DFT results

| Compound | Case | Theory | Remark | Result |
|---|---|---|---|---|
| an isolated pair of neutral Mn and Ba atoms | lowest electronic state found, relative to the separate atoms | scalar-relativistic CCSD(T) | not checked against measurements; less sure, as one determinant describes the pair poorly | potential energy of interaction with the atoms 1.5 Å apart 18.20 eV; potential energy of interaction with the atoms 2 Å apart 3.075 eV; potential energy of interaction with the atoms 2.2 Å apart 2.048 eV |
| single gas-phase pair of neutral S and K atoms | lowest electronic state found, relative to the separate atoms | scalar-relativistic Hartree-Fock | not checked against measurements | potential energy of interaction with the atoms 0.15 Å apart 10703.7 eV; potential energy of interaction with the atoms 0.2 Å apart 6145.3 eV; potential energy of interaction with the atoms 0.25 Å apart 3904.3 eV; potential energy of interaction with the atoms 0.3 Å apart 2703.6 eV; potential energy of interaction with the atoms 0.35 Å apart 1886.0 eV; potential energy of interaction with the atoms 0.4 Å apart 1336.3 eV |
| single gas-phase pair of neutral Cu and Ga atoms | lowest electronic state found, relative to the separate atoms | scalar-relativistic PBE0 | not checked against measurements | potential energy of interaction with the atoms 0.25 Å apart 9290.2 eV; potential energy of interaction with the atoms 0.3 Å apart 6067.2 eV; potential energy of interaction with the atoms 0.35 Å apart 4100.9 eV; potential energy of interaction with the atoms 0.4 Å apart 2758.3 eV; potential energy of interaction with the atoms 0.45 Å apart 1916.6 eV; potential energy of interaction with the atoms 0.5 Å apart 1378.1 eV |
| an isolated pair of neutral He and Re atoms | lowest electronic state found, relative to the separate atoms | scalar-relativistic MP2 | not checked against measurements | potential energy of interaction with the atoms 0.125 Å apart 6317.5 eV; potential energy of interaction with the atoms 0.15 Å apart 4512.5 eV; potential energy of interaction with the atoms 0.2 Å apart 2498.9 eV; potential energy of interaction with the atoms 0.25 Å apart 1516.0 eV; potential energy of interaction with the atoms 0.3 Å apart 990.3 eV; potential energy of interaction with the atoms 0.35 Å apart 679.8 eV |
| an isolated pair of neutral As and Xe atoms | lowest electronic state found, relative to the separate atoms | scalar-relativistic r²SCAN | not checked against measurements | potential energy of interaction with the atoms 0.3 Å apart 10473.1 eV; potential energy of interaction with the atoms 0.35 Å apart 7115.7 eV; potential energy of interaction with the atoms 0.4 Å apart 4973.8 eV; potential energy of interaction with the atoms 0.45 Å apart 3502.1 eV; potential energy of interaction with the atoms 0.5 Å apart 2545.3 eV; potential energy of interaction with the atoms 0.6 Å apart 1449.5 eV |
| single gas-phase pair of neutral O and Cl atoms | lowest electronic state found, relative to the separate atoms | scalar-relativistic LDA | not checked against measurements | potential energy of interaction with the atoms 0.8 Å apart 65.95 eV; potential energy of interaction with the atoms 0.9 Å apart 33.53 eV; potential energy of interaction with the atoms 1 Å apart 15.47 eV; potential energy of interaction with the atoms 1.1 Å apart 5.502 eV; potential energy of interaction with the atoms 1.2 Å apart 0.114 eV; potential energy of interaction with the atoms 1.3 Å apart -2.679 eV |
| single gas-phase pair of neutral Ar and Lu atoms | lowest electronic state found, relative to the separate atoms | scalar-relativistic r²SCAN | not checked against measurements | potential energy of interaction with the atoms 3.5 Å apart 0.043 eV |
| an isolated pair of neutral Ne and Bi atoms | lowest electronic state found, relative to the separate atoms | scalar-relativistic CCSD(T) | not checked against measurements; lacks spin-orbit coupling, which matters here | potential energy of interaction with the atoms 2.6 Å apart 0.478 eV; potential energy of interaction with the atoms 2.8 Å apart 0.256 eV; potential energy of interaction with the atoms 3 Å apart 0.133 eV; potential energy of interaction with the atoms 3.25 Å apart 0.055 eV; potential energy of interaction with the atoms 3.5 Å apart 0.019 eV |
| single gas-phase pair of neutral Co and Lu atoms | lowest electronic state found, relative to the separate atoms | scalar-relativistic ωB97M-V | not checked against measurements | potential energy of interaction with the atoms 0.7 Å apart 669.1 eV; potential energy of interaction with the atoms 0.8 Å apart 368.0 eV; potential energy of interaction with the atoms 0.9 Å apart 208.7 eV; potential energy of interaction with the atoms 1 Å apart 121.5 eV; potential energy of interaction with the atoms 1.1 Å apart 71.55 eV; potential energy of interaction with the atoms 1.2 Å apart 41.80 eV |
| single gas-phase pair of neutral Mo and Tl atoms | lowest electronic state found, relative to the separate atoms | scalar-relativistic LDA | not checked against measurements; lacks spin-orbit coupling, which matters here | potential energy of interaction with the atoms 1.1 Å apart 179.4 eV; potential energy of interaction with the atoms 1.2 Å apart 117.9 eV; potential energy of interaction with the atoms 1.3 Å apart 78.59 eV; potential energy of interaction with the atoms 1.4 Å apart 52.81 eV; potential energy of interaction with the atoms 1.5 Å apart 35.04 eV; potential energy of interaction with the atoms 1.6 Å apart 22.82 eV |
| single gas-phase pair of neutral Na and Bi atoms | lowest electronic state found, relative to the separate atoms | scalar-relativistic r²SCAN | not checked against measurements | potential energy of interaction with the atoms 0.25 Å apart 8712.8 eV; potential energy of interaction with the atoms 0.3 Å apart 5612.2 eV; potential energy of interaction with the atoms 0.35 Å apart 3798.0 eV; potential energy of interaction with the atoms 0.4 Å apart 2665.8 eV; potential energy of interaction with the atoms 0.45 Å apart 1914.4 eV; potential energy of interaction with the atoms 0.5 Å apart 1398.0 eV |
| single gas-phase pair of neutral Pd and Cs atoms | lowest electronic state found, relative to the separate atoms | scalar-relativistic Hartree-Fock | not checked against measurements | potential energy of interaction with the atoms 0.35 Å apart 9273.5 eV; potential energy of interaction with the atoms 0.4 Å apart 6446.3 eV; potential energy of interaction with the atoms 0.45 Å apart 4673.8 eV; potential energy of interaction with the atoms 0.5 Å apart 3470.7 eV; potential energy of interaction with the atoms 0.6 Å apart 1968.7 eV; potential energy of interaction with the atoms 0.7 Å apart 1147.1 eV |